Calculated properties

the zircon-type YVO$_{4}$ (100)–Tl (0001) interface was studied in r2SCAN+rVV10, where its interfacial spacing d equals 2.45 angstrom.